DFT results

RbAgPbF6 (rubidium silver lead fluoride) (P312) | DFT-PBEsol | bulk modulus: 21 GPa
ZrRu4Si3 (zirconium ruthenium silicide) (P4/mmm) | DFT-PBEsol | bulk modulus: 256 GPa
ordered AlP0.125As0.75Sb0.125 (R3m) | DFT-PBEsol | bulk modulus: 71 GPa
Rb3K2AgSb2 (rubidium potassium silver antimonide) (R-3m) | revPBE0 | bulk modulus: 14 GPa